ThI₃F [C2/m, #12] was studied in r2SCAN+rVV10, where its theoretical energy band gap equals 2.29 eV.

rhombohedral Ni<sub>2</sub>ScSbO<sub>6</sub> [#146] was studied in r2SCAN, where its theoretical energy band gap equals 2.68 eV.

trigonal Ba<sub>3</sub>Sb<sub>2</sub> [#164] was studied in HSE06, where its theoretical energy band gap equals 0.70 eV.

ilmenite KSbO<sub>3</sub> was studied in HSE06, where its theoretical energy band gap equals 4.64 eV.

monoclinic Ra<sub>3</sub>PdSe<sub>5</sub> [#11] was studied in HSE06, where its theoretical energy band gap equals 1.57 eV.

Within r2SCAN+rVV10, tetragonal SiO<sub>2</sub> [#140] is found to have a theoretical energy band gap of 5.63 eV. In the lab, SiO2 (amorphous) shows a band gap of 9.1 eV.

Within HSE06, orthorhombic YbHfO<sub>3</sub> [#62] is found to have a theoretical energy band gap of 2.41 eV.

La2CdThO6 [R-3m] was studied in HSE06, where its theoretical energy band gap equals 3.08 eV.

Within HSE06, orthorhombic K<sub>2</sub>GeAs<sub>2</sub> [#72] is found to have a theoretical energy band gap of 1.57 eV.

Within HSE06, orthorhombic RbKNb<sub>2</sub>O<sub>6</sub> [#44] is found to have a theoretical energy band gap of 3.80 eV.

Within HSE06, cubic Sr<sub>2</sub>ZrGeO<sub>6</sub> [#225] is found to have a theoretical energy band gap of 5.93 eV.

Within HSEsol, tetragonal LiCd<sub>2</sub>AlS<sub>4</sub> [#82] is found to have a theoretical energy band gap of 3.40 eV.